Relaxed structures from a DFT study of interstitial Cr in Ta2O5 (C2/c)

They can include metastable forms and reference structures, such as a clean host or a free molecule. Learned potentials proposed many of the starting structures, and made any amorphous part.

A periodic cell (CrO50Ta20), relaxed in DD-RSH-CAM with forces of up to 0.12 eV/Å left:
71
Lattice="6.4114 -7.3006 0.0282 -7.7548 -2.4335 5.341 -5.068 -7.3006 -5.3974" pbc="T T T"
Ta -0.795 -13.394 -4.12
Ta -3.62 -10.952 -3.962
O -5.415 -6.746 -4.035
Ta -3.653 -6.061 -3.93
O -1.773 -14.926 -3.364
O -1.808 -10.065 -3.358
O 2.116 -11.815 -2.833
O -4.279 -9.483 -2.819
O -0.794 -12.421 -2.57
O -7.209 -9.994 -2.629
O -0.814 -7.553 -2.58
O -3.27 -11.814 -2.041
O 3.124 -9.397 -1.982
O -3.309 -6.965 -2.03
Ta -7.843 -8.533 -1.485
O -6.076 -12.682 -1.387
Ta -1.464 -10.951 -1.439
O -6.07 -7.878 -1.354
Ta -1.462 -6.09 -1.431
Ta -4.213 -13.384 -1.269
O 0.325 -10.283 -1.319
Ta -4.292 -8.542 -1.255
Ta 2.113 -6.092 -1.269
O 0.322 -5.436 -1.335
Ta 2.102 -10.899 -1.183
O -2.434 -14.282 -0.706
O -8.892 -11.844 -0.735
O -2.454 -9.401 -0.681
O 3.979 -6.936 -0.658
O -2.466 -4.535 -0.692
O -4.965 -14.926 -0.224
O -4.925 -10.047 -0.143
O 1.495 -7.557 -0.102
O -4.934 -5.139 -0.143
O 1.463 -2.688 -0.11
O -1.521 -11.927 0.107
O -7.891 -9.479 0.072
O -1.493 -7.051 0.111
O -1.484 -2.175 0.092
O -7.754 -14.278 0.174
Cr -5.881 -13.312 0.609
O -10.388 -10.071 0.608
O -3.968 -2.772 0.646
O -3.95 -12.631 0.71
O -3.959 -7.65 0.666
O 2.493 -5.179 0.677
Ta -8.618 -10.928 1.205
Ta -8.494 -6.123 1.242
Ta -2.108 -3.663 1.22
O -6.86 -11.684 1.265
O -0.353 -9.19 1.331
Ta -2.139 -8.542 1.263
O -6.716 -6.77 1.323
O -0.336 -4.318 1.332
Ta -5.001 -11.026 1.411
Ta -4.94 -6.093 1.42
Ta 1.413 -8.495 1.461
O -3.133 -10.081 2.002
O -9.553 -7.638 1.965
O -3.121 -5.2 1.997
O 0.773 -7.047 2.537
O -5.615 -4.618 2.542
O -5.67 -9.523 2.563
O -2.142 -7.556 2.805
O -8.541 -5.133 2.765
O -4.616 -6.982 3.349
O -4.63 -2.108 3.327
Ta -2.798 -10.933 3.913
Ta -2.776 -6.056 3.927
O -1.018 -10.292 4.012
Ta -5.645 -3.639 4.084

A periodic cell (CrO50Ta20, net moment 2 μB), relaxed in DD-RSH-CAM with forces of up to 0.12 eV/Å left:
71
Lattice="6.4114 -7.3006 0.0282 -7.7548 -2.4335 5.341 -5.068 -7.3006 -5.3974" pbc="T T T"
Ta -0.785 -13.383 -4.155
Ta -3.609 -10.943 -3.972
O -5.397 -6.757 -4.034
Ta -3.6 -6.223 -3.879
O -1.797 -14.943 -3.356
O -1.79 -10.066 -3.384
O 2.086 -11.837 -2.838
O -4.255 -9.467 -2.832
O -0.793 -12.411 -2.592
O -7.194 -9.997 -2.618
O -0.852 -7.542 -2.594
O -3.262 -11.827 -2.04
O 3.136 -9.401 -1.998
O -3.319 -6.952 -2.019
Ta -7.846 -8.532 -1.486
Ta -1.424 -10.959 -1.44
O -6.071 -7.878 -1.363
Ta -1.435 -6.057 -1.444
Ta -4.205 -13.358 -1.282
O 0.354 -10.27 -1.331
O 0.322 -5.403 -1.332
O -6.03 -12.76 -1.235
Ta 2.123 -10.92 -1.184
Ta -4.305 -8.567 -1.24
Ta 2.112 -6.07 -1.235
O -2.449 -14.308 -0.694
O -8.904 -11.827 -0.73
O -2.447 -9.413 -0.681
O 3.946 -6.983 -0.659
O -2.453 -4.525 -0.699
O -4.948 -10.047 -0.184
O -4.937 -5.138 -0.173
O 1.463 -7.55 -0.09
O 1.46 -2.699 -0.131
O -4.988 -14.82 -0.015
O -7.921 -14.382 0.075
O -1.423 -11.929 0.088
O -7.897 -9.493 0.071
O -1.482 -7.045 0.094
O -1.454 -2.186 0.096
O -3.844 -12.538 0.62
O -10.404 -10.083 0.602
O -3.967 -7.657 0.644
O -3.947 -2.763 0.636
O 2.442 -5.199 0.704
Cr -6.17 -13.375 0.77
Ta -8.567 -10.952 1.202
Ta -2.079 -8.532 1.225
Ta -8.551 -6.101 1.219
Ta -2.089 -3.669 1.235
O -0.319 -9.193 1.343
O -6.746 -6.77 1.265
O -6.818 -11.618 1.379
Ta -4.979 -6.13 1.376
O -0.321 -4.329 1.364
Ta -4.904 -10.88 1.466
Ta 1.461 -8.51 1.452
O -3.158 -5.169 1.918
O -3.083 -10.038 2.023
O -9.561 -7.642 1.992
O -5.641 -4.628 2.505
O -5.671 -9.455 2.573
O 0.783 -7.08 2.599
O -2.122 -7.529 2.76
O -8.536 -5.123 2.756
O -4.675 -6.969 3.308
O -4.62 -2.13 3.332
Ta -2.856 -6.055 3.811
Ta -2.773 -10.942 3.928
O -1.002 -10.28 4.029
Ta -5.636 -3.669 4.042
